Simulation summary

Mg$_2$ScTaO$_6$ in #146, Zr incorporated on the Sc sublattice (Zr$_\text{Sc}$), 1 of 4 replaced; PBEsol; net spin moment of the cell 1 μB; largest spin moment on one atom 0.108 μB
FeRhPdZn in #216; r²SCAN; net magnetic moment 1.04 μB/atom
MnCoPd$_6$ in #123, neutral Pd vacancy (V$_\text{Pd}$) (next to 4 Co and 8 Pd), periodic cell with 32 atoms; PBEsol; density of states within about 0.4 eV of the Fermi level 1.085 states/eV per atom; spin polarisation near the Fermi level -34.70 %; net spin moment of the cell 31.05 μB; largest spin moment on one atom 3.969 μB
(001)-oriented Ti$_2$As surface in #62, 4.1 Å slab; HSE06; theoretical band gap 0.00 eV
Sc$_3$Cu$_3$Se$_4$S$_2$ in #8; PBEsol; longitudinal speed of sound in a polycrystal 5.074 km/s; transverse speed of sound in a polycrystal 2.596 km/s; elastic Debye temperature 322.9 K
Au$_5$AgGa$_2$ in #140, neutral Ga vacancy (V$_\text{Ga}$), relative to the pure elements, supercell of 32 atoms; PBEsol; formation energy 0.40 eV
double perovskite Ca$_2$OsInO$_6$, neutral Ca vacancy (V$_\text{Ca}$), periodic cell with 40 atoms; PBEsol (remark: not the ground state); net spin moment of the cell 10 μB; largest spin moment on one atom 1.238 μB
HfZrS3Se in C2/m, sheet, 3 layers; WC; ionization energy 6.04 eV
(100)-oriented Zr$_2$Ta$_2$WC$_5$ surface in #12, 9.2 Å slab; PBEsol; density of states within about 0.2 eV of the Fermi level 0.312 states/eV per atom
NaBaNb$_2$O$_6$ in #123; r²SCAN; lattice constant a 5.692 Å; lattice constant c 4.037 Å; density 5.613 g/cm³; mean distance to the nearest neighbour 2.180 Å; mean distance from Na to its 12 nearest neighbours 2.854 Å
(110)-oriented ordered Hf$_{0.6}$Zr$_{0.4}$C surface in #139, 4.6 Å slab; PBEsol; density of states within about 0.2 eV of the Fermi level 0.140 states/eV per atom
Sr$_4$Sn$_4$O$_{11}$ in #6, Si incorporated on the Sn sublattice (Si$_\text{Sn}$) (5-fold site), 1 of 8 replaced; CAM-B3LYP; theoretical widest gap near the Fermi level 4.379 eV; theoretical gap between filled and empty levels 4.379 eV